DFT results

At the DFT-HSE06 level, a Si dangling bond (backed by three Si, a centre of the Pb family) with added S near the interface of Si$_{4}$O$_{5}$N$_{2}$/Si(001) interface (at a depth of 0.9 Å in the Si from interface 1) (remark: one site in one model; the site was built around H, so may be tight; a lower structure may be missing; the passivant also bonds to other atoms; a nearby site is lower; a lower state of another sort isn't counted; not checked against measurements) shows a binding energy (positive if bound) relative to a free S atom (charge 0 before and after) of 2.43 eV.

According to rev-vdW-DF2, CH3CCH2 adsorbed on Si-terminated C49-TiSi2(021) (axes a < c < b) (remark: this method missed its lab check) has a formation energy (against CH4(g) and H2(g)) of 2.23 eV.

At the DFT-PBEsol level, hydrogen at the antimony position (HSb) in zinc blende gallium(III) antimonide in F-43m (relaxed off-site H, interstitial–vacancy-like configuration, defect charge -2) (remark: from a small supercell, whose images affect the defect strongly; the host's gap nearly or wholly closes in this functional; rough, as an atom is too loosely held to be harmonic) shows a stretching force constant between H and Ga (the nearest Ga among the neighbors of H and of its starting site) of 4.9 eV/Å², a stretching force constant between H and Ga (the 2nd nearest Ga among the neighbors of H and of its starting site) of 4.1 eV/Å², a stretching force constant between H and Sb (the 2 nearest Sb among the neighbors of H and of its starting site) of 0.5 eV/Å² and a stretching force constant between H and Ga (the 3rd to 4th nearest Ga among the neighbors of H and of its starting site) of 0.0 eV/Å².

According to transition-state theory on r2SCAN+rVV10, trichloro(cyclopentadienyl)hafnium adsorbed on a full inhibitor layer of acetic acid (bound by AcOH + NH2* → C2H3O2* + NH3; 4.3 per nm²), less one molecule per cell, on amorphous Si3N4 with 4.3 NH2 and 4.3 NH per nm² (1.16 nm² cell, gas at 10 Pa) (remark: not checked against measurements; one patch of a glass that a learned potential made; the slab has a lower form; with estimated vibrations) has a log10 of the equilibrium fractional coverage by the intact molecule, ignoring reactions (250 °C) of -1.4.

At the ωB97M-V//ωB97X-D3(BJ) level, the dissociative (e,2e) reaction of gas-phase HfO(OH)$_{2}$ leading to neutral Hf(OH)$_{2}$ and the O⁺ ion (remark: not checked against measurements) shows a thermochemical threshold energy at 0 K of 20.57 eV.

According to r2SCAN+rVV10, O-deficient, Al-doped monoclinic HfO$_{2}$ (P21/c), 6.25% of cation sites holding Al and 1.56% of O sites empty for charge neutrality (Hf$_{30}$Al$_{2}$O$_{63}$ SQS supercell, one configuration, matched to the polar phase's (001) plane at +1% biaxial strain, own lowest-energy orientation) has a density of 9.871 g/cm³ and an effective polar phonon frequency of 350 cm-1.

At the HSE06-D3(BJ)//r2SCAN+rVV10 level, the reaction O-H* + SnMe4 → O-SnMe3* + CH4 (first ligand exchange) on hexagonal wurtzite ZnO(0001) surface hydroxylated with 5.6 bridge-bonded OH per nm² (1.08 nm² surface cell) (remark: not checked against measurements; the polar slab has an unscreened field) shows an adsorption energy before reaction (negative if bound) of -0.69 eV, a reaction energy (from the separated reactants to the separated products) of -0.95 eV, a reaction energy (from the separated reactants to the separated products, at the best site found) of -1.05 eV, a reaction energy (from the separated reactants to the adsorbed products, before desorption) of -1.21 eV and a desorption energy of the gaseous product of 0.26 eV.

At the r2SCAN+rVV10 level, initially bare Cu(111), after adsorbing 1.5 S per nm² (0.66 nm² cell) shows a mean Bader charge (added S bonded to 3 Cu, in an fcc hollow) of -0.63 e and a mean S-Cu bond length (added S bonded to 3 Cu, in an fcc hollow) of 2.206 Å.

At the PBE0-D3(BJ)//ωB97X-D3(BJ) level, gaseous GeF2(OH)2 (name: difluorodihydroxygermane) (remark: not checked against measurements) shows a vertical ionization energy of 12.64 eV, an adiabatic ionization energy of 11.85 eV, an adiabatic electron affinity of 0.77 eV and an anion vertical detachment energy of 3.06 eV.

At the DD-RSH-CAM level, gold at the zirconium position (AuZr) in hafnium zirconate (HfZrO$_{4}$) in P2$_{1}$ (atomically ordered alloy) shows a distance from the Au atom to its nearest neighbour, O (charge +1) of 1.97 Å, a displacement of the Au atom from the lattice site (charge +1) of 0.34 Å, a distance from the Au atom to its nearest neighbour, O (charge 0) of 1.98 Å, a displacement of the Au atom from the lattice site (charge 0) of 0.29 Å, a distance from the Au atom to its nearest neighbour, O (charge -1) of 1.97 Å and a displacement of the Au atom from the lattice site (charge -1) of 0.26 Å.

At the scalar-relativistic MP2 level, a neutral He atom interacting with a neutral Rb atom in vacuum (lowest electronic state obtained, classical binary collision, repulsive part of the potential only, energy in the centre-of-mass frame) (remark: not checked against measurements) shows a momentum-transfer cross section (at 100 eV) of 1.69 Å², a momentum-transfer cross section (at 300 eV) of 0.793 Å², a momentum-transfer cross section (at 1000 eV) of 0.288 Å² and a momentum-transfer cross section (at 3000 eV) of 0.0998 Å².

According to PBE0-D4//rev-vdW-DF2, solid In(C9H11F6N2O)(Me)2 (C9H11F6N2O has SMILES CN(C)CCN=C(C=C([O-])C(F)(F)F)C(F)(F)F) (molecular solid, space group P21/c, 4 f.u. per primitive cell, ordered approximation to the disordered crystal) (remark: the same calculation in rev-vdW-DF2 missed its lab check on differences between like compounds; melting and decomposition are ignored; this method overstates metal-organics' vapor pressures, on average over tenfold) has a log10 of the vapor pressure in Pa (25 °C) of 1.3, a log10 of the vapor pressure in Pa (50 °C) of 2.5, a log10 of the vapor pressure in Pa (100 °C) of 4.5, a log10 of the vapor pressure in Pa (150 °C) of 5.9 and a sublimation temperature at a vapor pressure of 1 Torr of 315 K.

According to DFT-r2SCAN, gold at the zinc position (AuZn) in IGZO (ZnInGaO$_{4}$) in R3m has a distance from the Au atom to its nearest neighbour, O (charge -1) of 1.98 Å and a displacement of the Au atom from the lattice site (charge -1) of 0.82 Å.

According to DFT-r2SCAN, an O atom (bonded to 4 In; 2.72 Å from the defect) at interstitial H (charge -1; as a hydroxyl; nearest metals Zn at 2.4 Å, In at 2.6 Å, In at 2.8 Å, In at 2.9 Å and In at 3.1 Å) in amorphous phase of In-Ga-Zn-O with 5:1:6 cation stoichiometry (remark: not checked against measurements; a learned potential made the glass; metals trap two of the electrons, and in HSE06 such forms are almost never as stable as charge +1; includes a lasting rearrangement of the glass; without the cell's charged background, about 0.2 eV higher per unit of positive charge; with the core hole its sign may differ) has an initial-state O 1s binding-energy shift (relative to its element's mean in the defect-free film) of -0.12 eV and an initial-state O 1s binding-energy shift (relative to the same atom without the defect) of -0.12 eV.

At the DFT-HSE06 level, chlorine at the nitrogen position (ClN) in wurtzite aluminium nitride in P6$_{3}$mc (charge +1, spin 1/2, about Cs symmetry, nucleus: Al with 4 N at 1.85 to 1.92 Å, 4.84 Å from the atom with the most spin) shows a quadrupole coupling eQVzz/h of ²⁷Al of 3.33 MHz, a field-gradient asymmetry η of 0.55, a net spin on the atom (in its Voronoi cell) of 0.010 electrons, a net s spin on the atom (in its PAW sphere) of 0.002 electrons, a net p spin on the atom (in its PAW sphere) of 0.002 electrons and a net d spin on the atom (in its PAW sphere) of 0.001 electrons.

At the DFT-r2SCAN level, Hf on Ga's site in CuAu-I ordered InGaAs2 in P-4m2 (In and Ga in alternate (001) planes (the real alloy is mostly random), charge +1) shows a Bader charge of As (mean over 4 atoms 2.6 Å from the defect's centre) of -0.95 e, a Bader charge of In (mean over 8 atoms 4.2 Å from the defect's centre) of 0.71 e and a Bader charge of Ga (mean over 3 atoms 4.2 Å from the defect's centre) of 0.68 e.

According to r2SCAN+rVV10//rev-vdW-DF2, SiCl$_{2}$ on Si/Mo(110) at an Si precoverage of 14.3 atoms/nm² (surface cell area 1.12 nm²) (remark: the same calculation in rev-vdW-DF2 missed its lab check on clean surfaces; the surface itself rearranges; the layer rearranges into a higher form than its reference, and a lower one may exist) has an adsorption energy (negative if bound) of -2.20 eV and a change in adsorption energy from the clean surface (positive if weaker) of 1.27 eV.

At the DFT-r2SCAN level, an O atom (neighbours Ga at 1.92 Å (which has 6 O), In at 2.01 Å (5 O), In at 2.28 Å (6 O); 2.87 Å from the defect) at an O vacancy holding one H (charge +1; as H on metal; the missing O was bonded to 1 In, 1 Ga and 2 Zn; nearest metals Zn at 1.9 Å, Zn at 1.9 Å, In at 2.3 Å, Ga at 2.9 Å and Ga at 3.6 Å) in amorphous phase of In-Ga-Zn-O with 1:1:2 cation stoichiometry (remark: not checked against measurements; a learned potential made the glass; without the cell's charged background, about 0.2 eV higher per unit of positive charge; with the core hole its sign may differ) shows an initial-state O 1s binding-energy shift (relative to its element's mean in the defect-free film) of -0.77 eV and an initial-state O 1s binding-energy shift (relative to the same atom without the defect) of 0.30 eV.

At the PBE0-D3(BJ)//ωB97X-D3(BJ) level, the gas-phase abstraction pathway from SiH$_{2}$(CH$_{3}$)$_{2}$ + Br to SiH(CH$_{3}$)$_{2}$ + HBr shows a reaction enthalpy at 298 K of 14.4 kJ/mol.

According to scalar-relativistic CCSD(T), a neutral Ni atom interacting with a neutral Se atom in vacuum (lowest state found, referenced to the free atoms) (remark: not checked against measurements) has an interaction energy (0.25 Å apart) of 9767.0 eV, an interaction energy (0.8 Å apart) of 284.7 eV, an interaction energy (0.9 Å apart) of 164.6 eV, an interaction energy (1 Å apart) of 96.71 eV, an interaction energy (1.1 Å apart) of 58.24 eV and an interaction energy (1.2 Å apart) of 34.79 eV.

According to LAK + Landauer transport, Ta at the (11-22)[1-100] symmetric tilt grain boundary in hcp Ru (Ru-site substitution, solute areal density 4.23 nm⁻²) (remark: the same calculation in r2SCAN missed its lab check on pure metals' clean boundaries; may not be converged) has a specific resistance added to the clean boundary's of 0.183 fΩ m², a specific resistance of 0.577 fΩ m², a mean electron reflection probability of 49.3 % and a Landauer conductance per area of 0.8544 ×10¹⁵ S/m².

According to DFT-r2SCAN, interstitial cobalt (Co$_\text{i}$) diffusion in zirconium (Zr) in P6$_{3}$/mmc (remark: not checked against measurements; a lower path may be missing; activation energies built on it missed their lab check) has a migration barrier (along [001]) of 0.31 eV and a migration barrier (in all three dimensions) of 0.33 eV.

At the r2SCAN + T-matrix and Boltzmann transport level, Y on C's site in 4H-SiC in P63mc (4H polytype, quasi-cubic (k) C site, charge +2, 1 unpaired electron, Y relaxed off the site, no free-carrier scattering, 1e20 defects/cm³, averaged over directions) (remark: this method missed its lab check on dopants that give free carriers; the defect's scattering is probably a little low; leaves out scattering by the defect's spin or reorientation) shows a lattice thermal conductivity at 200 K of 173 W/(m K), a lattice thermal conductivity at 400 K of 87.4 W/(m K) and a lattice thermal conductivity at 600 K of 64.8 W/(m K).

At the DFT-HSE06 level, S on O's site in alpha-quartz SiO2 in P3221 (charge +1, spin 1/2, about C1 symmetry, nucleus: O with 2 Si at 1.59 to 1.64 Å, 2.9 Å from the atom with the most spin) shows an isotropic ¹⁷O hyperfine coupling a of -1.74 MHz, an axial ¹⁷O hyperfine coupling b (A∥ = a + 2b) of -4.72 MHz, a quadrupole coupling eQVzz/h of ¹⁷O of -5.30 MHz, a field-gradient asymmetry η of 0.24, a net spin on the atom (in its Voronoi cell) of 0.026 electrons and a net p spin on the atom (in its PAW sphere) of 0.021 electrons.

According to rev-vdW-DF2, the reaction Rh(MeCp)(chd)* → Rh(cyclo[CH2CHCHCHCHCH])(MeCp)* + H* on Rh(111) (chd: 1,3-cyclohexadiene) has a C-H distance in the transition state (breaking bond) of 1.48 Å, a magnitude of the transition state's imaginary frequency (rigid slab) of 835 cm-1, a net Bader charge on the adsorbate in the transition state of 0.17 e and a zero-point correction to the forward barrier of -0.13 eV.

At the HSE06 ΔSCF on HSE06+D3(BJ) geometries level, an Al atom (bonded to 1 F at 1.66 Å and 3 O at 1.74 to 1.81 Å; bonded to the added F; 1.9 Å into the amorphous Al2O3 from the interface) at an O dangling bond (backed by one Al) with F in place of the O (charge 0; 0.8 Å into the amorphous Al2O3 from the interface) in a stack of Al$_{2}$O$_{3}$ (amorphous) on MoS$_{2}$ (monolayer) (remark: atoms' shifts narrowly missed their lab check; one small model of the interface; the frozen core made Al's shifts 12% off in test molecules) shows a core-level Al 2p binding-energy shift (relative to the mean line inside the amorphous Al2O3 without the defect) of 0.88 eV.

According to DFT-HSE06, hydrogen in an interstitial position (H$_\text{i}$) in alpha-aluminium oxide (total magnetization (μB): 1 for q = 0, 0 for q = -1) (remark: one charge is never the lowest (negative U); such barriers missed their lab check, and real ones can be far lower) has a classical capture barrier from the configuration-coordinate curves (electron capture at charge 0) of 0.09 eV, a Marcus capture barrier (electron capture at charge 0) of 0.06 eV, a classical capture barrier from the configuration-coordinate curves (hole capture at charge -1) of 0.83 eV and a Marcus capture barrier (hole capture at charge -1) of 0.62 eV.

According to transition-state theory on rev-vdW-DF2//r2SCAN+rVV10, (cyclopentadienyl)tris(dimethylamido)hafnium adsorbed on a full inhibitor layer of trimethoxy(propyl)silane (bound by Si(nPr)(OMe)3 + H* → SiC5H13O2* + CH4O; 2.5 per nm²) on amorphous HfO$_{2}$ with 6.7 OH/nm² (cell footprint 1.19 nm², gas pressure set to 10 Pa) (remark: not checked against measurements; one patch of a glass that a learned potential made; with estimated vibrations) has a log10 of the equilibrium fractional coverage by the intact molecule, ignoring reactions (250 °C) of -10.2.

According to HSE06-D3(BJ)//r2SCAN+rVV10, the etch step (*Si)(*SiF)SiF2 + HF(g) → (*Si)SiF3 + *SiHF (HF breaking the Si-Si chain bond; once the site has reacted with 1 F2) on fluorine-terminated silicon (110) with one Si-F bond per top-layer atom (1.25 nm² surface cell) (remark: r2SCAN+rVV10 missed its lab check on barriers) has an activation barrier (from the adsorbed state) of 1.67 eV, a transition-state energy (relative to the separated reactants) of 1.46 eV, a reverse barrier of 2.36 eV and an overall barrier (largest rise from any state to a later one) of 1.67 eV.

According to rev-vdW-DF2 on r2SCAN+rVV10 geometries, the reaction Si-O + HF → Si-F + H-O of one molecule with one Si-O bond in SiCO glass without hydrogen (carbon content 9 at.%, represented by Si$_{42}$C$_{10}$O$_{64}$) (averaged over 3 representative bonds) (remark: barely checked against measurements; the glass is a bond-switching model; probably about 0.2 eV too low, to judge by coupled cluster on molecules; at some sites the attacked bond doesn't fully break; at some sites a higher saddle may lie on the way) has a transition-state energy (relative to the free gas and the empty glass) of 0.87 eV and an activation barrier (from the molecule's lowest state beside the bond) of 1.21 eV.

According to PBE0-D3(BJ)/SMD//B3LYP-D4 with no outer waters, the aqueous conversion of [NiCl4(H2O)2]²⁻ (octahedral, triplet) to [NiCl4]²⁻ (tetrahedral, triplet) (H₂O(l) used to balance the equation) (remark: not checked against measurements; a species may have a lower form) has a standard Gibbs energy change at 25 °C of -27.9 kJ/mol.

According to r2SCAN + T-matrix and Boltzmann transport, a fluorine substitutional (FC) in carbon (C) in Fd-3m (charge state +1, free-carrier scattering neglected) (remark: this method missed its lab check on dopants that give free carriers) has a lattice thermal conductivity at 300 K (1e17 defects/cm³) of 2320 W/(m K), a lattice thermal conductivity at 300 K (1e18 defects/cm³) of 2200 W/(m K), a lattice thermal conductivity at 300 K (1e19 defects/cm³) of 1590 W/(m K) and a lattice thermal conductivity at 300 K (1e20 defects/cm³) of 652 W/(m K).